tetragonal CaRuO<sub>2</sub>Se in P4/mmm / DFT-PBE (remark: doubtful) / magnetic moment per atom: 0.12 μB/atom
CrBr<sub>3</sub> (chromium(III) bromide), sheet / DFT-PBEsol / magnetic moment per atom: 0.75 μB/atom
cubic NdS (neodymium monosulfide) in Fm-3m / AM05+SOC / magnetic moment per atom: 1.82 μB/atom
monoclinic Th<sub>2</sub>MnN<sub>3</sub> in C2/m / DFT-r2SCAN / magnetic moment per atom: 0.00 μB/atom
orthorhombic MnCoPtNi in Pmmm / DFT (LDA) / magnetic moment per atom: 1.01 μB/atom
tetragonal Zr<sub>2</sub>FeBiTe<sub>2</sub> in P-4m2 / DFT (LDA) / magnetic moment per atom: 0.34 μB/atom
cubic Ba<sub>2</sub>RhVO<sub>6</sub> in Fm-3m / PBE+U / magnetic moment per atom: 0.00 μB/atom
hexagonal LaFe<sub>3</sub>Sn<sub>2</sub> in P6/mmm, cell parameters taken from LaRu<sub>3</sub>Sn<sub>2</sub> / WC / magnetic moment per atom: 1.05 μB/atom
orthorhombic Ta<sub>2</sub>ZrTiO<sub>8</sub> in Pmm2 / RPBE+U / magnetic moment per atom: 0.08 μB/atom
tetragonal Bi<sub>2</sub>RuGaO<sub>6</sub> in P4/mmm, 8 GPa / HSEsol / magnetic moment per atom: 0.12 μB/atom
InCr<sub>2</sub>FeO<sub>4</sub>I<sub>4</sub>, sheet / DFT-PBEsol (remark: not the ground state) / magnetic moment per atom: 0.89 μB/atom
orthorhombic HfTi<sub>2</sub>VO<sub>8</sub> in Pmmm, [010], [001] shear strain component = +1.8% / DFT-PBE / magnetic moment per atom: 0.08 μB/atom
tetragonal Mn<sub>2</sub>ZnAl in P4/mmm, [110], [001] shear strain component = +1.5% / DFT (LDA) / magnetic moment per atom: 1.19 μB/atom
rhombohedral ScBi<sub>2</sub>FeO<sub>6</sub> in R3, under biaxial strain of +2.25% in the (0001) plane / DFT-HSE06 (remark: not the ground state) / magnetic moment per atom: 0.50 μB/atom
orthorhombic Cd<sub>3</sub>MnTe<sub>4</sub> in Pmm2, under biaxial strain of +3% in the (001) plane / DFT-PBEsol / magnetic moment per atom: 0.00 μB/atom
CrMnO3 in R-3 / DFT-PBE / magnetic moment per atom: 0.20 μB/atom
orthorhombic NbCrAl in Amm2 / DFT-PBE / magnetic moment per atom: 0.00 μB/atom
Sr3Ni10O17 in C2/m / PBE+U / magnetic moment per atom: 0.12 μB/atom
cubic Cd<sub>2</sub>MoSiO<sub>6</sub> in Fm-3m / DFT-PBEsol / magnetic moment per atom: 0.15 μB/atom
tetragonal Mn<sub>2</sub>CoGaN in P4/mmm / DFT-PBE / magnetic moment per atom: 0.55 μB/atom
tetrataenite (NiFe), under biaxial strain of +1% in the (110) plane / DFT (LDA) / magnetic moment per atom: 1.46 μB/atom; vs measured: unstrained Fe0.5Ni0.5 (alloy, Fm-3m): saturation moment per atom = 1.56 μB (single crystal, 300 K, disordered, volume magnetization)
spinel zinc chromite, in the ferromagnetic phase / HSE03 / magnetic moment per atom: 0.86 μB/atom
cubic CuAlCr<sub>4</sub>S<sub>8</sub> in F-43m, 8 GPa / DFT-PBE / magnetic moment per atom: 0.85 μB/atom
orthorhombic Ba<sub>4</sub>Sc<sub>2</sub>Co<sub>2</sub>O<sub>9</sub> in Fmmm / DFT-r2SCAN / magnetic moment per atom: 0.00 μB/atom